rev-vdW-DF2 predicts that Nb3TeSe in Fmm2 has an energy of mixing from Nb3Te2 and Nb3Se2 in the I4/mmm structure of 4.364 meV/atom.